First-principles data

Task: estimate the r²SCAN shifted to the HSE06 gap result for Mg2(Se2O5)(SeO3) in P-1.
Answer: lowest photon energy with direct absorption coefficient α_dir ≥ 1 μm⁻¹ 5.24 eV, theoretical blueshift of the absorption onset from the bandgap 0.01 eV, lowest photon energy with direct absorption coefficient α_dir ≥ 10 μm⁻¹ 5.63 eV, 589 nm absorption coefficient due to k-conserving transitions 0.00 per μm and η_max of an ideal 0.5 μm thick solar cell (direct transitions only) 0.0 %

Q: What does r²SCAN give for Ca3Au4In2 in C2/m?
A: The Fermi-level DOS projected onto Ca 3d orbitals (per eV per Ca atom) is 0.42, the Fermi-level DOS projected onto Au 5d orbitals (per eV per Au atom) is 0.073, the Fermi-level DOS projected onto In 5s orbitals (per eV per In atom) is 0.055 and the Fermi-level DOS projected onto In 5p orbitals (per eV per In atom) is 0.96.

Task: estimate the HSE06 result for trigonal KNpMoO6 in P-31c.
Answer: theoretical bandgap 1.95 eV

Task: estimate the r²SCAN+U result for Ba2MgMo4O10(SeO3)4 in P1.
Answer: average Bader volume per Ba atom 25.8 Å3, average Bader volume per Mg atom 5.1 Å3, average Bader volume per Mo atom 9.7 Å3, average Bader volume per Se atom 15.3 Å3 and average Bader volume per O atom 15.5 Å3

Q: What does r²SCAN give for orthorhombic Sc5Pd2 in Ibam?
A: The L* (CIELAB colour) is 75, the a* is 1, the colour coordinate b* is 6 and the colour coordinate C* (CIELAB) is 6.

Q: What does r²SCAN give for Ir4GaAl3 in P4/mmm?
A: The Fermi-level DOS projected onto Ir 5d orbitals (per eV per Ir atom) is 0.30, the Fermi-level DOS projected onto Ga 4s orbitals (per eV per Ga atom) is 0.007, the Fermi-level DOS projected onto Ga 4p orbitals (per eV per Ga atom) is 0.071 and the Fermi-level DOS projected onto Al 3p orbitals (per eV per Al atom) is 0.065.

Task: estimate the r²SCAN+U result for orthorhombic Li2NiO2.
Answer: G-modulus 57.2 GPa, Young's modulus E 146 GPa, negative ratio of transverse to axial strain 0.28, crystallographic density D_x 3.76 g/cm3, K 104 GPa and universal anisotropy factor A_U 2.1

Q: What does r²SCAN give for orthorhombic La2Pt4In5 in Fmmm?
A: The La 5d electron count per atom (filled states) is 2.0, the normalized first moment of the occupied La 5d projected density of states about E_F is -2.34 eV, the La 4f electron count per atom (filled states) is 0.2, the normalized first moment of the occupied La 4f projected density of states about E_F is -1.80 eV, the Pt 5d electron count per atom (filled states) is 9.0 and the normalized first moment of the occupied Pt 5d projected density of states about E_F is -3.09 eV.

Q: What does r²SCAN give for orthorhombic Nb3Rh4Zn in Pmma?
A: The average imaginary part of the interband relative permittivity (800–2500 nm) is 66.

Q: What does r²SCAN give for rhombohedral Sr3Rh7Zn2 in R-3m?
A: The hyperbolic bandwidth is 0.00 eV and the average imaginary part of the interband relative permittivity (800–2500 nm) is 55.

Q: What does HSE06 give for monoclinic Rb2CaCeSe4 in P2/m?
A: The theoretical bandgap is 1.74 eV.

Task: estimate the r²SCAN result for tetragonal MgIr4Ge6 in I-42m.
Answer: Ir–Ge nearest-neighbor distance 2.40 Å and Mg–Ir nearest-neighbor distance 2.93 Å

Q: What does r²SCAN+rVV10 give for triclinic C3H15Mo3N3S4 in P-1?
A: The conduction-band density-of-states effective mass is 7.2 m₀, the effective density of states in the conduction band at 300 K is 4.9e+20 cm⁻³, the energy offset of the second conduction band from the first is 0.01 eV, the hole effective mass m_h* is 15 m₀, the hole DOS mass m_dh is 8.3 m₀ and the effective density of states in the valence band at 300 K is 6e+20 cm⁻³.

Q: What does r²SCAN give for OsO2 in P42/mnm?
A: The volume-specific absorption cross-section σ_abs/V of a small sphere in H₂O (400–700 nm) is 39 μm²/μm³ and the volume-specific absorption cross-section σ_abs/V of a small sphere in H₂O (700–1350 nm) is 6.0 μm²/μm³.

Q: What does r²SCAN+rVV10 give for Sr2CeThAs4 in P2/m?
A: The conduction-band density-of-states effective mass is 14 m₀, the effective density of states in the conduction band at 300 K is 1.3e+21 cm⁻³, the energy offset of the second conduction band from the first is 0.05 eV, the hole effective mass m_h* is 0.86 m₀, the hole DOS mass m_dh is 1.3 m₀ and the effective density of states in the valence band at 300 K is 3.7e+19 cm⁻³.

Task: estimate the r²SCAN result for monoclinic Ag2AuNpO6 in C2/m.
Answer: energy separation ΔE to the next valence band 0.39 eV